Computed values

According to PBEsol on HSE06 geometries, a substitutional Ge impurity at the Si site paired with a substitutional B impurity at the Si site in alpha-quartz silica (space group No. 154) (charge 0, spin 1/2, about C1 symmetry) has a N↑ − N↓ summed over all B atoms of 0.00 electrons, a N↑ − N↓ summed over all Ge atoms of -0.01 electrons, a N↑ − N↓ summed over all O atoms of 1.01 electrons and a N↑ − N↓ summed over all Si atoms of 0.00 electrons.
At the r2SCAN on HSE06 geometries level, the O self-interstitial paired with a substitutional Si impurity at the In site in bixbyite indium oxide (charge +2, spin 1/2, on the In site with 6 O at a mean 2.19 Å, about C1 symmetry, nucleus: In with 6 O at 2.07 to 2.49 Å, 3.09 Å from the atom with the most spin) (remark: the isotropic part lacks core polarization) shows an A_iso(¹¹⁵In) of -26.2 MHz and a ¹¹⁵In dipolar hyperfine coupling T (A∥ = A_iso + 2T) of 2.52 MHz.